Calculated properties

formula & symmetry & case & lab value & method & computed smallest valence-to-conduction band gap at the same k-point [eV] \\
\hline
beta-gallium oxide(100) surface & - & 11.9 Å film & bulk Ga2O3 (β, C2/m): smallest direct gap 4.9 eV (ARPES) & HSE06@PBE & 3.969 \\
RbKCl2(11-20) surface & R-3m & 4.5 Å film & - & PBE & 4.247 \\